| crystal | method | B$_0$ [GPa] |
|---|---|---|
| cubic double perovskite Ba$_2$NaO$_6$Os | DFT-r2SCAN | 94 |